harmonic transition-state theory on optB88-vdW//rev-vdW-DF2 predicts that the reaction Al(C2H5)2I* → Al(C2H5)2* + I* on Al/Cu-terminated η2-CuAl(001) (axes b < c < a) (remark: the same calculation in rev-vdW-DF2 missed its lab check on barriers; the saddle has no imaginary mode on a rigid slab) has a log10 of the forward rate constant in s⁻¹ (200 °C) of 8.8, a log10 of the forward rate constant in s⁻¹ (300 °C) of 9.5, a log10 of the forward rate constant in s⁻¹ (400 °C) of 10.0, a log10 of the backward rate constant in s⁻¹ (300 °C, per site at unit coverages) of 9.8 and a log10 of the reaction probability per collision from the gas (300 °C) of 0.0.

harmonic transition-state theory on r2SCAN+rVV10//rev-vdW-DF2 predicts that Al–F bond cleavage in surface-bound Al(N(CH3)2)2F, giving adsorbed Al(N(CH3)2)2 and adsorbed F, on Al-terminated D023 ZrAl3(110) (remark: the same calculation in rev-vdW-DF2 missed its lab check on barriers) has a log10 of the forward rate constant in s⁻¹ (200 °C) of 6.1, a log10 of the forward rate constant in s⁻¹ (300 °C) of 7.4, a log10 of the forward rate constant in s⁻¹ (400 °C) of 8.2, a log10 of the backward rate constant in s⁻¹ (300 °C, per site at unit coverages) of 10.0 and a log10 of the reaction probability per collision from the gas (300 °C) of 0.0.